{"formula": "WTiO4", "sg": "Pc, no. 7", "xc": "DFT (PBEsol)", "ΔH_f [eV/atom]": -2.46}
{"formula": "HfY2SiO7", "sg": "Cm, no. 8", "xc": "MACE-MPA-0 (machine-learned potential)", "ΔH_f [eV/atom]": -3.50}
{"formula": "SnGeSb2Te5", "sg": "Cm", "xc": "SevenNet-l3i5 (machine-learned potential)", "ΔH_f [eV/atom]": -0.12}
{"formula": "SnPb2S2Se", "sg": "P3m1, no. 156", "xc": "DFT (PBE)", "ΔH_f [eV/atom]": -0.50}
{"formula": "In2SiGeO7", "sg": "Cm", "xc": "SevenNet-l3i5+D3(BJ) (machine-learned potential)", "ΔH_f [eV/atom]": -2.00}
{"formula": "ordered WTe0.25S1.75", "case": "freestanding sheet", "xc": "PET-OMat-S (machine-learned potential)", "ΔH_f [eV/atom]": -0.58}
{"formula": "ordered Ge0.125Si0.875", "sg": "Pm, no. 6", "xc": "PW91", "remark": "doubtful: it includes the strain energy of another functional's geometry", "ΔH_f [eV/atom]": 0.01}
{"formula": "Ga3Te2Se", "sg": "Cm, no. 8", "xc": "r2SCAN+D3(BJ)", "remark": "doubtful: it includes the strain energy of another functional's geometry", "ΔH_f [eV/atom]": -0.49}
{"formula": "InGa2AlO6", "sg": "R3", "xc": "PBE+D3(BJ)", "remark": "doubtful: it includes the strain energy of another functional's geometry", "ΔH_f [eV/atom]": -2.08}
{"formula": "Zn2NCl", "sg": "P3m1, no. 156", "case": "freestanding sheet, thickness 1 layer", "xc": "PET-OMAD-S+D3(BJ) (machine-learned potential)", "ΔH_f [eV/atom]": -0.27}
{"formula": "Ge2SbGaTe5", "sg": "P3m1, no. 156", "xc": "DFT-LDA", "ΔH_f [eV/atom]": -0.13}
{"formula": "GaAl3N2P2", "sg": "P3m1, no. 156", "xc": "r2SCAN+D3(BJ)-ATM", "ΔH_f [eV/atom]": -0.66}
{"formula": "ilmenite lithium niobate", "xc": "DFT (r2SCAN)", "ΔH_f [eV/atom]": -2.77, "lab value": "LiNbO3 (hexagonal, R3c): formation enthalpy = -1365.2 kJ/mol (298 K)"}
{"formula": "ordered Hf0.5Zr0.5S2", "sg": "P2/m, no. 10", "case": "freestanding sheet, thickness 1 layer", "xc": "PET-OMat-S+D3(BJ) (machine-learned potential)", "ΔH_f [eV/atom]": -1.59}
{"formula": "AlCuCo", "sg": "F-43m, no. 216", "xc": "MACE-MPA-0 (machine-learned potential)", "ΔH_f [eV/atom]": 0.20}
{"formula": "PbSi5C6", "sg": "Cm, no. 8", "xc": "rSCAN", "remark": "doubtful: it includes the strain energy of another functional's geometry", "ΔH_f [eV/atom]": 0.05}